We ran GGA-PBEsol on the Co$_\text{Ru}$ defect in ThRu$_2$ [I4$_1$/amd] (under +1% of biaxial strain in the (001) plane, 1 in 16) and found that its density of states within about 0.4 eV of the Fermi level is 1.137 states/eV per atom, its spin polarisation near the Fermi level is -3.64 %, its net spin moment of the cell is 1.385 μB and its largest spin moment on one atom is 0.678 μB.
We ran PW91 on CaAg [P4/mmm] and found that its density of states within about 0.4 eV of the Fermi level is 0.685 states/eV per atom.
When the Mg$_\text{Al}$ defect in CuGaAl$_4$O$_8$ [F$\bar{4}$3m] (1 in 8) is calculated with GGA-PBEsol, the density of states within about 0.4 eV of the Fermi level is 0.206 states/eV per atom.
We ran optB88-vdW on the neutral V$_\text{Ta}$ defect (site 2 of 2) in Ta$_2$TiMoS$_8$ [Pmm2] (24-atom cell) and found that its density of states within about 0.4 eV of the Fermi level is 0.585 states/eV per atom.